First-principles data

Within r2SCAN, ZrPtIn2 (Cmcm) is found to have a nearest neighbours (Pt–In) of 2.70 Å and a nearest neighbours (Zr–Pt) of 2.99 Å.
Ca2AlF7 (Pnma) was studied in r2SCAN, where its hole mass (along a) equals 6.4 m_e.
PtC10N2H8Cl2F2 (P-1) was studied in r2SCAN+rVV10 shifted to the HSE06 gap, where its refractive index at long wavelengths equals 1.84, its electronic permittivity equals 3.40, its refractive index at 589 nm equals 1.90, its birefringence at long wavelengths equals 0.320, its birefringence at 589 nm equals 0.370 and its Abbe number equals 21.
Within r2SCAN, MnNi2Rh (P4/mmm) is found to have a states at the Fermi level per eV per atom of its element (Mn 3d) of 0.66, a states at the Fermi level per eV per atom of its element (Ni 3d) of 0.83 and a states at the Fermi level per eV per atom of its element (Rh 4d) of 1.20.
VIrZn2 (F-43m) was studied in r2SCAN, where its cohesive energy with spin-orbit coupling equals 3.78 eV/atom.
Within r2SCAN+rVV10, KAs2F7 (P21/c) is found to have a hole density of states mass of 12 m_e, an effective density of valence states at 300 K of 1e+21 per cm³ and a distance to the next valence band of 0.00 eV.
V2Ni3Pd (Pmm2) was studied in r2SCAN, where its nearest neighbours (V–Ni) equals 2.44 Å, its nearest neighbours (Ni–Ni) equals 2.49 Å and its nearest neighbours (Pd–Pd) equals 2.61 Å.
Within r2SCAN, Ba2PrNbO6 (P21/c) (remark: 4f levels left out) is found to have an energy above hull of 0.0 meV/atom and a density of 6.25 g/cm³. Experiment gives Ba2PrNbO6 (Fm-3m) a density of 6.462 g/cm³.
NiRhAuSn (F-43m) was studied in r2SCAN, where its colour CIELAB (L*) equals 75, its colour CIELAB (a*) equals 1, its colour CIELAB (b*) equals 3 and its colour CIELAB (C*) equals 3.
ScPt5 (C2/m) was studied in r2SCAN, where its formation energy equals -0.71 eV/atom.
CsRbZrTe3 (C2/c) was studied in r2SCAN+rVV10, where its energy above hull equals 40 meV/atom, its cohesive energy equals 3.72 eV/atom, its density equals 4.54 g/cm³ and its formation energy with spin-orbit coupling equals -1.199 eV/atom.
Sr2Cu6Al3 (R-3c) was studied in r2SCAN, where its volume equals 17.6 Å³/atom.
Within r2SCAN, ScCoNiB2 (I-4m2) is found to have an electrons per atom (filled shells, B 2p) of 2.7 and a band centre from the Fermi level (filled shells, B 2p) of -3.86 eV.
Mg6Zn5Sn (Immm) was studied in r2SCAN, where its formation energy equals -0.05 eV/atom.
Rb2KMnH6 (Fm-3m) was studied in r2SCAN shifted to the HSE06 gap, where its refractive index at long wavelengths equals 1.71, its electronic permittivity equals 2.91, its refractive index at 589 nm equals 1.74, its onset of direct absorption at 1 per μm equals 2.80 eV, its calculated onset above band gap equals 0.55 eV and its onset of direct absorption at 10 per μm equals 5.81 eV.
TiV5Mo4 (P4/mmm) was studied in r2SCAN, where its formation energy equals -0.08 eV/atom.
Within r2SCAN, LaAu2Ge3 (I4/mmm) is found to have a wavelength (dip in reflectance) of 650 nm and a reflectance (dip in reflectance) of 51 %.
Within r2SCAN+U shifted to the HSE06 gap, FeTe6O13 (P-1) is found to have a refractive index at 589 nm (at 42° from a) of 2.25, a refractive index at 589 nm (at 52° from b) of 2.36 and a refractive index at 589 nm (at 48° from a) of 2.37.
Within r2SCAN, SrZn2In5 (Immm) is found to have a width of hyperbolic range of 0.00 eV and a mean interband ε2 from 800 to 2500 nm of 75.
YCo2Ga5 (Immm) was studied in r2SCAN, where its absorption of a small sphere in water (400 to 700 nm) equals 13 μm²/μm³ and its absorption of a small sphere in water (700 to 1350 nm) equals 6.2 μm²/μm³.
(C2H10N2)(C4H2O4) (P-1) was studied in r2SCAN with spin–orbit coupling, where its r2SCAN gap with the coupling equals 3.40 eV.
Yb4Ni10Ga21 (C2/m) was studied in r2SCAN, where its formation energy equals -0.49 eV/atom.
Within r2SCAN, Ba5Mg18Si13 (P-62m) is found to have a mean Bader basin volume (Ba) of 27.2 Å³, a mean Bader basin volume (Mg) of 7.3 Å³ and a mean Bader basin volume (Si) of 42.4 Å³.
La2Pd4ZnGe3 (P-4m2) was studied in r2SCAN, where its volume equals 19.4 Å³/atom.